Calculated properties

Compound  Symmetry  Method  Bulk modulus K [GPa]
orthorhombic La3Ni  Pnma, #62  r2SCAN+rVV10  35